Crystal & System & Method & Remark & In 1s binding energy shift in the initial-state approximation, relative to the In mean in the pristine film [eV] & Initial-state contribution to the In 1s binding energy shift, referenced to the same atom with no defect present [eV] \\
\hline
amorphous In-Ga-Zn oxide (In:Ga:Zn = 2:1:2) & In atom (neighbours O at 2.12, 2.14, 2.20 and 2.38 Å; H at 1.74 Å; nearest metal Zn at 3.10 Å; 1.74 Å from the defect) at an O vacancy holding one H (charge -1; as H on metal; the missing O was bonded to 3 In; nearest metals In at 2.1 Å, In at 2.1 Å, In at 2.2 Å, Ga at 3.3 Å and In at 3.3 Å) & DFT (r2SCAN) & not checked against measurements; a learned potential made the glass; metals trap two of the electrons, and in HSE06 such forms are almost never as stable as charge +1; without the cell's charged background, about 0.2 eV higher per unit of positive charge; with the core hole its sign may differ & 0.11 & 0.05 \\
amorphous In-Ga-Zn-O (In:Ga:Zn = 4:2:3) & In atom (bonded to 5 O; 3.49 Å from the defect) at an O vacancy holding one H (charge +1; as H on metal; the missing O was bonded to 3 In and 1 Zn; nearest metals In at 2.1 Å, In at 2.3 Å, Zn at 2.4 Å, In at 2.7 Å and Zn at 3.1 Å) & DFT (r2SCAN) & not checked against measurements; a learned potential made the glass; without the cell's charged background, about 0.2 eV higher per unit of positive charge; with the core hole its sign may differ & 0.14 & 0.04 \\
non-crystalline InGaZnO$_4$ formed by cooling at 270 kelvin per picosecond & In atom (bonded to 4 O; 3.61 Å from the defect) at an O vacancy holding one H (charge +1; as H on metal; the missing O was bonded to 2 In and 2 Zn; nearest metals Zn at 2.0 Å, Zn at 2.0 Å, In at 2.1 Å, Zn at 3.2 Å and Ga at 3.3 Å) & DFT (r2SCAN) & not checked against measurements; a learned potential made the glass; includes a lasting rearrangement of the glass; without the cell's charged background, about 0.2 eV higher per unit of positive charge; with the core hole its sign may differ & -0.02 & -0.14 \\
amorphous indium gallium oxide with an atomic In:Ga ratio of 1:1 & In atom (bonded to 6 O; 3.41 Å from the defect) at interstitial H (charge +1; as a hydroxyl; nearest metals Ga at 2.5 Å, Ga at 2.7 Å, In at 2.7 Å, In at 2.7 Å and Ga at 2.8 Å) & DFT (r2SCAN) & not checked against measurements; a learned potential made the glass; without the cell's charged background, about 0.2 eV higher per unit of positive charge; with the core hole its sign may differ & -0.35 & 0.25 \\
amorphous In-Ga-Zn-O (In:Ga:Zn = 2:3:1) & In atom (bonded to 6 O; 3.58 Å from the defect) at interstitial H (charge -1; as H on metal; nearest metals In at 1.8 Å, In at 2.1 Å, Ga at 2.9 Å, In at 3.0 Å and Ga at 3.4 Å) & DFT (r2SCAN) & not checked against measurements; a learned potential made the glass; usually not the lowest form at this charge; without the cell's charged background, about 0.2 eV higher per unit of positive charge; with the core hole its sign may differ & 0.23 & -0.12 \\
amorphous In-Ga-Zn-O (In:Ga:Zn = 2:1:1) & In atom (bonded to 6 O; to 5 O without the defect; 3.65 Å from the defect) at an O vacancy holding one H (charge -1; as H on metal; the missing O was bonded to 1 In, 1 Ga and 2 Zn; nearest metals In at 1.8 Å, Zn at 2.0 Å, Zn at 2.3 Å, Ga at 2.7 Å and Ga at 3.5 Å) & DFT (r2SCAN) & not checked against measurements; a learned potential made the glass; it may ionize in a larger cell; metals trap two of the electrons, and in HSE06 such forms are almost never as stable as charge +1; without the cell's charged background, about 0.2 eV higher per unit of positive charge; with the core hole its sign may differ & 0.31 & 0.07 \\
amorphous indium zinc oxide with an atomic In:Zn ratio of 5:1 & In atom (neighbours O at 2.11, 2.14, 2.17, 2.17 and 2.30 Å; nearest metal Zn at 3.00 Å; 2.15 Å from the defect) at an O vacancy (charge +2; the missing O was bonded to 4 In; nearest metals In at 2.1 Å, In at 2.2 Å, In at 2.4 Å, In at 2.8 Å and In at 3.6 Å) & DFT (r2SCAN) & not checked against measurements; a learned potential made the glass; without the cell's charged background, about 0.2 eV higher per unit of positive charge; with the core hole its sign may differ & 0.70 & 0.34 \\
amorphous In-Ga-Zn-O (In:Ga:Zn = 5:1:3) & In atom (with a share of the trapped electrons; neighbours O at 2.07, 2.18, 2.29 and 2.46 Å; nearest metal In at 2.87 Å; 3.53 Å from the defect) at interstitial H (charge -1; as a hydroxyl; nearest metals Zn at 2.6 Å, In at 2.8 Å, In at 2.9 Å, In at 3.1 Å and In at 3.1 Å) & DFT (r2SCAN) & not checked against measurements; a learned potential made the glass; metals trap two of the electrons, and in HSE06 such forms are almost never as stable as charge +1; includes a lasting rearrangement of the glass; without the cell's charged background, about 0.2 eV higher per unit of positive charge; with the core hole its sign may differ & 0.41 & 0.16 \\